First-principles data

- In7P3As4 (R3m), neutral P vacancy (site 1 of 3), 42-atom cell, from the pure elements: HSE06 (remark: doubtful: it includes the strain energy of another functional's geometry) energy of formation 3.0 eV
- CaLa$_{5}$S$_{8}$ (I$\bar{4}$), neutral antisite calcium on the lanthanum sublattice (site 1 of 2), 28-site supercell, all Δμ = 0 relative to the elemental phases: optPBE-vdW (remark: doubtful: it includes the strain energy of another functional's geometry) energy of formation -0.2 eV
- La$_{3}$YSb$_{4}$ (Cmmm), neutral helium interstitial, 32-site supercell, all Δμ = 0 relative to the elemental phases: HSE06 (remark: doubtful: it includes the strain energy of another functional's geometry) energy of formation 1.2 eV
- InPb$_{2}$I$_{5}$ (Fmmm), neutral vacant lead site (site 2 of 2), 32-site supercell, all Δμ = 0 relative to the elemental phases: PET-OMAD-S (machine-learned potential) (remark: doubtful: the cell's symmetry or starting geometry may have kept it from a lower structure) energy of formation 1.9 eV
- In$_{2}$Ga$_{4}$Te$_{5}$Se, neutral antisite selenium on the tellurium sublattice (site 5 of 5) in a sheet, 36-site supercell, all Δμ = 0 relative to the elemental phases: r2SCAN energy of formation -0.4 eV
- Ba$_{2}$ZnGa$_{3}$Al$_{4}$ (P$\bar{4}$m2), neutral vacant aluminum site (site 2 of 3), 30-site supercell, all Δμ = 0 relative to the elemental phases: PBEsol energy of formation 1.1 eV
- Na$_{2}$LiTlCl$_{6}$ (R3), neutral vacant thallium site, 40-site supercell, all Δμ = 0 relative to the elemental phases: LDA (remark: doubtful: it includes the strain energy of another functional's geometry) energy of formation 5.5 eV
- cubic double perovskite Ba$_{2}$UZnO$_{6}$, neutral antisite uranium on the barium sublattice, 40-site supercell, all Δμ = 0 relative to the elemental phases: HSE06 (remark: doubtful: it includes the strain energy of another functional's geometry) energy of formation -1.0 eV
- PdMoP$_{2}$ (P6$_{3}$/mmc), neutral antisite phosphorus on the palladium sublattice, 32-site supercell, all Δμ = 0 relative to the elemental phases: mBEEF (remark: doubtful: it includes the strain energy of another functional's geometry) energy of formation 2.9 eV
- Ba$_{4}$Bi$_{2}$O (P2$_{1}$/m), neutral vacant bismuth site (8-fold site), 28-site supercell, all Δμ = 0 relative to the elemental phases: HSE06 (remark: doubtful: it includes the strain energy of another functional's geometry) energy of formation 3.3 eV
- Lu$_{2}$AlNbO$_{7}$ (Cm), neutral vacant lutetium site, 33-site supercell, all Δμ = 0 relative to the elemental phases: mBEEF (remark: doubtful: it includes the strain energy of another functional's geometry) energy of formation 13.4 eV
- Nb$_{2}$CN (P3m1), neutral hydrogen interstitial, 32-site supercell, all Δμ = 0 relative to the elemental phases: PBEsol energy of formation 1.6 eV
- AgGa6Sn (P4/mmm), neutral Ga vacancy (next to 2 Ag, 8 Ga and 2 Sn), 32-atom cell, from the pure elements: r2SCAN (remark: doubtful) energy of formation -0.2 eV
- Sc$_{2}$Pt$_{4}$AlGe (Amm2), neutral antisite aluminum on the platinum sublattice (next to 2 Al, 1 Ge, 4 Pt and 4 Sc), 24-site supercell, all Δμ = 0 relative to the elemental phases: HSE06 (remark: doubtful: it includes the strain energy of another functional's geometry) energy of formation 1.3 eV
- Nb3V8Al (P3m1), neutral Al-on-Nb antisite (next to 1 Al, 3 Nb and 12 V), 36-atom cell, from the pure elements: PBEsol energy of formation 0.4 eV
- Zn$_{3}$Al$_{2}$Te$_{6}$ (R3), neutral antisite aluminum on the zinc sublattice, 33-site supercell, all Δμ = 0 relative to the elemental phases: TM (remark: doubtful: it includes the strain energy of another functional's geometry) energy of formation 1.2 eV
- Sr2CdAs2 (Cmc21), neutral As vacancy (8-fold site), 30-atom cell, from the pure elements: r2SCAN energy of formation 3.3 eV
- In3AlAs2Sb2 (Amm2), neutral Sb-on-Al antisite, 32-atom cell, from the pure elements: PBEsol+D3(BJ) (remark: doubtful: it includes the strain energy of another functional's geometry) energy of formation 1.3 eV
- α-NbO2 (I41/a), neutral Nb vacancy (site 2 of 2), 48-atom cell, O-rich: HSE06 (remark: doubtful: it includes the strain energy of another functional's geometry) energy of formation -4.4 eV
- TaRhP (P31m), neutral vacant phosphorus site (3-fold site), 27-site supercell, all Δμ = 0 relative to the elemental phases: r2SCAN+SOC (remark: doubtful: it includes the strain energy of another functional's geometry) energy of formation 3.6 eV
- LaCuAlSi$_{2}$ (I$\bar{4}$m2), neutral antisite lanthanum on the aluminum sublattice, 25-site supercell, all Δμ = 0 relative to the elemental phases: PET-OMat-S (machine-learned potential) energy of formation 1.7 eV
- Ag$_{9}$Ga$_{2}$Sn (P4/mmm), neutral vacant gallium site, 24-site supercell, all Δμ = 0 relative to the elemental phases: PBEsol (remark: doubtful) energy of formation 0.8 eV
- Au$_{7}$AgIn$_{6}$Sn$_{2}$ (Pmm2), neutral antisite gold on the indium sublattice (site 4 of 4), 32-site supercell, all Δμ = 0 relative to the elemental phases: optB88-vdW (remark: doubtful: it includes the strain energy of another functional's geometry) energy of formation 0.6 eV
- TiNbCo$_{6}$ (Fm$\bar{3}$m), neutral hydrogen interstitial, 32-site supercell, all Δμ = 0 relative to the elemental phases: optB86b-vdW (remark: doubtful: it includes the strain energy of another functional's geometry) energy of formation -0.3 eV
- Cu2InAlO4 (C2/m), neutral In vacancy, 32-atom cell, from the pure elements: MS0 (remark: doubtful: it includes the strain energy of another functional's geometry) energy of formation 4.0 eV
- Hf3ZrO (P1), neutral O interstitial, 30-atom cell, from the pure elements: r2SCAN (remark: doubtful) energy of formation -5.6 eV
- Zr3Pd2In (P4/mmm), neutral Pd-on-In antisite, 24-atom cell, from the pure elements: r2SCAN+SOC (remark: doubtful: it includes the strain energy of another functional's geometry) energy of formation 0.2 eV
- La2CuZn4Al3 (P-4m2), neutral Zn vacancy (site 2 of 3), 30-atom cell, from the pure elements: r2SCAN+SOC (remark: doubtful: it includes the strain energy of another functional's geometry) energy of formation 1.4 eV
- Hf$_{3}$Zr$_{3}$Ti$_{2}$N$_{8}$ (Cm), neutral vacant titanium site (site 2 of 2), 48-site supercell, all Δμ = 0 relative to the elemental phases: PBEsol energy of formation 2.9 eV
- GdPd$_{2}$O$_{4}$ (I4$_{1}$/a), neutral boron interstitial, 28-site supercell, all Δμ = 0 relative to the elemental phases: BEEF-vdW (remark: doubtful: it includes the strain energy of another functional's geometry) energy of formation -1.3 eV
- CdIn$_{2}$GeO$_{6}$ (R3), neutral antisite indium on the germanium sublattice, 40-site supercell, all Δμ = 0 relative to the elemental phases: r2SCAN+rVV10 (remark: doubtful: it includes the strain energy of another functional's geometry) energy of formation 2.3 eV
- Ti5Ge2Sb (I4/mcm), neutral Ge-on-Ti antisite (11-fold site), 32-atom cell, from the pure elements: HSE06 (remark: doubtful: it includes the strain energy of another functional's geometry) energy of formation 1.8 eV